formula	system	functional	remark	result
In-substituted wurtzite Ga0.75Sc0.25N (4.17% cation-site substitution)	stress-free, Ga34Sc12In2N48 SQS supercell, one configuration	r²SCAN+rVV10	-	average effective coordination number of N 3.9; average length of bonds to N 1.985 Å
amorphous In-Zn oxide (In:Zn = 1:1)	O atom (bonded to 2 In and 2 Zn; 3.85 Å from the defect) at interstitial H (charge -1; as H on metal; nearest metals Zn at 1.7 Å, In at 1.8 Å, Zn at 2.5 Å, In at 2.8 Å and Zn at 3.3 Å)	r²SCAN	not checked against measurements; a learned potential made the glass; usually not the lowest form at this charge; without the cell's charged background, about 0.2 eV higher per unit of positive charge; with the core hole its sign may differ	O 1s binding energy shift without final-state effects, relative to the O average in the defect-free film -0.21 eV; initial-state contribution to the O 1s binding energy shift, referenced to the same atom with no defect present 0.07 eV